DFT results

Mo$_{4}$Ta$_{3}$ (I4/mmm, #139) | GGA-PBEsol | electronic density of states near the Fermi level (within about 0.2 eV): 0.539 states/eV per atom | Hill shear modulus: 103.0 GPa | isotropic Young's modulus in the Voigt–Reuss–Hill (VRH) scheme: 272.1 GPa | C$_{11}$: 441.4 GPa | C$_{12}$: 155.1 GPa | C$_{13}$: 162.4 GPa